Calculated properties

formula & space group & functional & total magnetic moment per atom [μ_B/atom] \\
\hline
LiTl$_2$VBr$_6$ & C2/m & r²SCAN+rVV10 & 0.00 \\